DFT results

LuScO3 (lutetium scandate) [No. 160], ε_[0001] = +1.5%, uniaxial; DFT-PBEsol; average lateral strain -0.388 %
tetragonal barium titanate, ε_[001] = -1%, uniaxial; DFT-PBEsol; average lateral strain 0.231 %
AlCu [No. 123], ε_[110] = -0.75%, uniaxial; DFT-PBEsol; average lateral strain 0.248 %
paraelectric lithium tantalate, ε_[0001] = -1%, uniaxial; DFT-PBEsol; average lateral strain 0.292 %
SnSiC2 [No. 156], ε_[0001] = -2%, uniaxial; DFT-PBEsol; average lateral strain 0.327 %
tetragonal copper(I) iodide, ε_[110] = -2%, uniaxial; PBE+D3(BJ); average lateral strain 1.064 %
Hf2ZrMoN4 [P3m1], +0.8% uniaxial strain along [11-20]; DFT-PBEsol; average lateral strain -0.180 %
ferroelectric lithium niobate, ε_[11-20] = +2%, uniaxial; DFT-PBEsol; average lateral strain -0.425 %